Computed values

When a surface Ta atom (bonded to 10 Ta, and to 2 Cl of the adsorbate; 0.1 Å above the adsorbate-free surface's top heavy atom) beside reacted Si2Cl6 (split into ClSi (on Ta), 5 × Cl (on Ta) and Si (on Ta)) on clean Ta(110) (adsorbed at an areal density of 0.81/nm²) is calculated with r2SCAN+rVV10 (remark: other products may be lower), the length of the shortest tantalum–tantalum bond is 2.83 Å, the maximum Ta–Ta bond length is 3.34 Å, the shortest Ta–Cl_ads bond distance is 2.53 Å and the length of the longest tantalum–chlorine bond to the adsorbed species is 2.54 Å.